DFT results

We ran isotropic Eliashberg theory in r²SCAN on InNb2N (#194) (spin-orbit: if heavy) and found that its superconducting transition temperature from isotropic Eliashberg theory is 10.7 K.
When ZnZr2 (#139) (spin-orbit: if heavy) is calculated with isotropic Eliashberg theory in r²SCAN, the superconducting transition temperature from isotropic Eliashberg theory is 3.3 K.
We ran isotropic Eliashberg theory in r²SCAN on MoScC2 (#194) (spin-orbit: if heavy) and found that its superconducting transition temperature from isotropic Eliashberg theory is 52.7 K.
When YSc4O (Cmcm) is calculated with isotropic Eliashberg theory in r²SCAN, the superconducting transition temperature from isotropic Eliashberg theory is 0.6 K.
When In3S4 (#65) is calculated with isotropic Eliashberg theory in r²SCAN, the superconducting transition temperature from isotropic Eliashberg theory is 0.2 K.
When SnAlSr (#194) is calculated with isotropic Eliashberg theory in r²SCAN, the superconducting transition temperature from isotropic Eliashberg theory is 0.0 K.
We ran isotropic Eliashberg theory in r²SCAN on NbV2Si (P42/mmc) and found that its superconducting transition temperature from isotropic Eliashberg theory is 16.8 K.
When LaRhAs (I41md) (spin-orbit: if heavy) is calculated with isotropic Eliashberg theory in r²SCAN, the superconducting transition temperature from isotropic Eliashberg theory is 1.9 K.
We ran isotropic Eliashberg theory in r²SCAN on RuTcY (#63) and found that its superconducting transition temperature from isotropic Eliashberg theory is 3.3 K.
When Al3Zr3C (#227) is calculated with isotropic Eliashberg theory in r²SCAN, the superconducting transition temperature from isotropic Eliashberg theory is 5.5 K.
We ran isotropic Eliashberg theory in r²SCAN on NbTi4CN4 (#186) and found that its superconducting transition temperature from isotropic Eliashberg theory is 13.9 K.
When Mo2NbTi3C6 (#12) is calculated with isotropic Eliashberg theory in r²SCAN, the superconducting transition temperature from isotropic Eliashberg theory is 13.1 K.